Computed values

Crystal	Space group	Method	Remark	Result
ScZn₂SbS₃O₃	P1	DFT-PBEsol	-	hole effective mass (harmonic mean over directions) 1.294 m_0; Hill shear modulus 38.16 GPa; modulus of elasticity (Hill average) 101.3 GPa; highest zone-center phonon frequency of the computed cell 566.9 cm^-1; isotropic Poisson ratio (VRH) 0.327; speed of sound (longitudinal, polycrystalline) 5.588 km s⁻¹
Te₂As₂Se	R-3m	rev-vdW-DF2	doubtful: the gap is so narrow that the bands may be inverted	hole effective mass (harmonic mean over directions) 0.167 m_0
ordered Cd₀.₈Zn₀.₂Se₀.₂Te₀.₈	I-4m2	vdW-DF3-opt1	-	hole effective mass (harmonic mean over directions) 0.119 m_0
ordered Ga₀.₅Al₀.₅P₀.₅Sb₀.₅	Pmm2	MS2	-	hole effective mass (harmonic mean over directions) 0.194 m_0
Bi4Te3S3	Pmn21	optB86b-vdW	doubtful	hole effective mass (harmonic mean over directions) 0.603 m_0
PCl₃	P6₃	GLLB-SC	doubtful	hole effective mass (harmonic mean over directions) 9.142 m_0
ordered GaBr₀.₂₅Cl₀.₇₅	Cm	HSE06+D3(BJ)	doubtful: it relaxed to a cell whose proportions differ from the given one's by over 8%	hole effective mass (harmonic mean over directions) 0.245 m_0; ΔH_mix relative to GaCl (Cmcm) and GaBr (Cmcm) 2.030 meV/atom
Al₅Sb₃Se₃	Pmm2	DFT (LDA)	-	hole effective mass (harmonic mean over directions) 0.262 m_0
ordered In₀.₁₂₅Ga₀.₆₂₅Al₀.₂₅P	R3m	HLE16	-	hole effective mass (harmonic mean over directions) 0.467 m_0
Sr₂PbSnO₆	P2₁/c	r2SCAN+rVV10	-	hole effective mass (harmonic mean over directions) 2.166 m_0
ordered Cs₀.₅Rb₀.₅GeF₃	Pm	N12	doubtful	hole effective mass (harmonic mean over directions) 1.752 m_0
Te₄Bi₃AsSe₂	Cm	r2SCAN+D3(BJ)	-	hole effective mass (harmonic mean over directions) 0.347 m_0
Cs₆B₂SO₅	Pm	DFT-r2SCAN	doubtful	hole effective mass (harmonic mean over directions) 5.486 m_0
NaInGeF₆	P312	DFT (LDA)	doubtful: it relaxed to a cell whose proportions differ from the given one's by over 8%	hole effective mass (harmonic mean over directions) 1.161 m_0
AgBC4P2N2	Cmm2	DFT-r2SCAN	-	hole effective mass (harmonic mean over directions) 1.774 m_0; highest zone-center phonon frequency of the computed cell 2308 cm^-1
GeHfO₄	Cmmm	mBJ	-	hole effective mass (harmonic mean over directions) 2.005 m_0
ZnSiSe₃	R-3	rev-vdW-DF2	-	hole effective mass (harmonic mean over directions) 0.343 m_0
ZnPSeS₂	P-1	rVV10	doubtful	hole effective mass (harmonic mean over directions) 0.709 m_0
ordered Mg₀.₅Cd₀.₅Se₀.₇₅S₀.₂₅	Imm2	DFT-PBEsol	doubtful: the gap is so narrow that the bands may be inverted	hole effective mass (harmonic mean over directions) 0.395 m_0
Cs4Na2Li2TeSe3	Fmm2	r2SCAN+D3(BJ)	-	hole effective mass (harmonic mean over directions) 1.038 m_0
In₂AlPTe₃	Cm	DFT-HSE06	doubtful	hole effective mass (harmonic mean over directions) 0.342 m_0
Na2InAlSe4	I-4	TASK	-	hole effective mass (harmonic mean over directions) 0.853 m_0
Ba₂CdWO₆	I4/m	DFT-r2SCAN	doubtful: two programs disagree under PBEsol	hole effective mass (harmonic mean over directions) 0.911 m_0
HfSe₂Br₂	C2/m	r2SCAN+rVV10	doubtful	hole effective mass (harmonic mean over directions) 1.914 m_0